Computed values

LiCl (lithium chloride) [P6_3mc], +0.8% uniaxial strain along [0001]
functional: DFT-PBE
wavenumber of the lowest-lying optical phonon at the Brillouin zone centre (negative if imaginary): 72.91 cm-1
relative permittivity ε_r (electronic contribution, averaged over directions): 2.454
experimental value: unstrained LiCl (Fm-3m): electronic permittivity 2.78

Sb2S3 (diantimony trisulfide), 2D form, +1.6% uniaxial strain along a shortest lattice vector, other dimensions held
functional: DFT-PBE
strain energy: 1.338 meV/atom
uniaxial membrane stress (negative in compression): 1.211 N/m